Calculated properties

Sc<sub>2</sub>Ni<sub>2</sub>Si (Immm, orthorhombic) by PET-OMat-S (machine-learned potential) => lowest optical phonon at the zone centre (negative if imaginary) 132.2 cm⁻¹
Ca<sub>2</sub>Mn<sub>2</sub>O<sub>2</sub>SSe (P1, triclinic), Al-on-Mn substitution (9-fold site), sublattice concentration 1/8 by DFT-PBEsol (remark: doubtful: it relaxed to a cell whose proportions differ from the given one's by over 8%) => theoretical widest gap near the Fermi level 1.074 eV, theoretical gap between filled and empty levels 0.000 eV
MoNi2Si3 (R3m), Sb substituting for Si (site 2 of 3), 1 in 12 by SevenNet-l3i5 (machine-learned potential) => substitution energy 0.96 eV
In5AlNP5 (Cm), neutral P vacancy (site 3 of 5), 24-atom cell, from the pure elements by DFT-r2SCAN => formation energy 2.71 eV
RuCu<sub>4</sub>Al<sub>2</sub> (I4mm, tetragonal) by DFT-HSE06 => theoretical band gap 0.00 eV
CoPt<sub>2</sub> (I4/mmm, tetragonal), Pd-on-Pt substitution, sublattice concentration 1/18 by DFT-PBEsol => density of states within about 0.4 eV of the Fermi level 1.065 states/eV per atom, spin polarisation near the Fermi level -39.18 %, net spin moment of the cell 24.24 μB, largest spin moment on one atom 2.033 μB
IrNi<sub>5</sub> (10-10) surface (P-62m, hexagonal), 7.5 Å thin film by DFT (LDA) => net magnetic moment 0.64 μB per atom
Sn<sub>2</sub>PtS<sub>3</sub>Se<sub>3</sub> (P3m1, trigonal), Ga-on-Sn substitution (site 1 of 2), 25% Ga doping by r²SCAN+rVV10 => theoretical gap between filled and empty levels 0.000 eV
LiTcF6 (Fm-3m), neutral F vacancy, 32-atom cell by HISS+SOC (remark: doubtful: the average over energy may be far from the value at the Fermi level itself, and can even change the other way) => density of states within about 0.4 eV of the Fermi level 0.330 states/eV per atom
Ag<sub>2</sub>ZnSiO<sub>4</sub> (Pc, monoclinic) by DFT-HSE06 => theoretical widest gap near the Fermi level 2.240 eV, theoretical gap between filled and empty levels 2.240 eV
HfZrTi<sub>2</sub>N<sub>4</sub> (P4/mmm, tetragonal) by vdW-DF-C09 => density of states within about 0.4 eV of the Fermi level 0.430 states/eV per atom
ThCr2Si2-type SrCo<sub>2</sub>Si<sub>2</sub> (100) surface, 5.8 Å thin film by BLYP (remark: doubtful: it includes the strain energy of another functional's geometry) => surface energy 1.10 J/m²
Hf<sub>4</sub>Zr<sub>2</sub>C<sub>3</sub>N<sub>3</sub> (Pmm2, orthorhombic), neutral Hf vacancy defect (site 4 of 4), 24-atom supercell, elemental reference states by DFT-PBEsol => formation energy 5.44 eV
TaP (tantalum monophosphide) (I4<sub>1</sub>md, tetragonal), Hf-on-Ta substitution, sublattice concentration 1/18 by r²SCAN+SOC => substitution energy -0.38 eV
Ti<sub>4</sub>CoSn (101) surface (P4/mcc, tetragonal), 6.0 Å thin film by PET-OMat-S (machine-learned potential) => surface energy 1.31 J/m²
Cd<sub>2</sub>OS (010) surface (Cm, monoclinic), 5.8 Å thin film by HISS => theoretical smallest direct gap 2.836 eV
Au3SbBi2, (100) film, about 14 Å thick ({11-20} on the underlying hexagonal axes), with Pb for the outermost Bi by DFT-r2SCAN => work function 4.03 eV
HfSb<sub>2</sub> (hafnium diantimonide) (P4/nmm, tetragonal), neutral Hf vacancy defect, supercell size: 24 atoms, chemical potential limit: Sb-rich by DFT-PBEsol => formation energy 1.23 eV
YB6 (Pm-3m) by vdW-DF3-opt2 => density of states within about 0.4 eV of the Fermi level 0.123 states/eV per atom
Ta<sub>2</sub>Nb<sub>2</sub>Ru (101) surface (I4/mmm, tetragonal), 9.4 Å thin film by DFT-r2SCAN => theoretical band gap 0.00 eV
Fe<sub>3</sub>Pt<sub>2</sub>Pd (P2/m, monoclinic) by DFT-r2SCAN (remark: doubtful: it includes the strain energy of another functional's geometry) => formation energy -0.26 eV per atom
La6ZnBi2 (P-62m) by DFT-r2SCAN => volume 33.2 Å³ per atom
ZrSnO<sub>4</sub> (I4<sub>1</sub>md, tetragonal) by DFT-PBEsol => formation energy -2.60 eV per atom
ScV<sub>3</sub>O<sub>6</sub> (R3, rhombohedral) by DFT-PBEsol => density of states within about 0.4 eV of the Fermi level 0.639 states/eV per atom, spin polarisation near the Fermi level 80.19 %, largest spin moment on one atom 1.866 μB, energy of mixing from V2O3 and Sc2O3 in the R-3c structure 70.79 meV/atom